Simulation summary

Pb single atom + V_Se(top) in free-standing 1H-WSe2 monolayer by RPBE on r²SCAN+rVV10 geometries (remark: the same calculation in r2SCAN+rVV10 missed its lab check) -> binding energy at the most stable site, relative to the free atom (positive = bound) 2.02 eV, transition-state energy relative to the isolated atom, for passage through the sheet 5.05 eV, ΔE at the most stable site, relative to an adatom on the defect-free sheet -1.60 eV, energy at the through-sheet saddle point with respect to an adatom on the defect-free sheet 5.47 eV
PhMe adsorbed on Mo(110) by rev-vdW-DF2 -> ZPE change on adsorption -0.1 eV, net QTAIM charge on the adsorbate -0.97 e, work function change upon adsorption at one adsorbate per 1.12 nm² -0.73 eV, highest-frequency harmonic mode of the adsorbate 3070 1/cm
CHCC adsorbed on Co/Si-terminated CoSi2(110) by optB88-vdW//rev-vdW-DF2 (remark: the same calculation in rev-vdW-DF2 missed its lab check) -> ΔEf [CH4(g)/H2(g) reference] 4.38 eV
NiAl (Pm-3m), Fe impurity, rich limits set by the pure elements or spontaneous vacancies, ignoring other compounds by r²SCAN (remark: this method missed its lab check) -> equilibrium Ea for Al-vacancy-assisted diffusion from the ground-state site, Ni-rich 3.15 eV, equilibrium Ea for Al-vacancy-assisted diffusion from the ground-state site, Al-rich 5.48 eV